DFT results

HSE06 run on AlAs₅B₂Ga₂ (space group Imm2, #44) finished: computed direct gap Eg,dir = 1.204 eV
rVV10 run on C4H5AsO4S (space group P-1) finished: arithmetic mean of the Voigt and Reuss shear moduli = 4.79 GPa, E_Hill = 12.75 GPa, Poisson's ratio from the Hill-averaged bulk and shear moduli = 0.332, directionally averaged hole effective mass (harmonic mean) = 1.922 m_e